Computed values

* EuS₂ (space group P2₁/c, #14): GGA-PBEsol mean Eu-site bond distance (CN = 9) 2.919 angstrom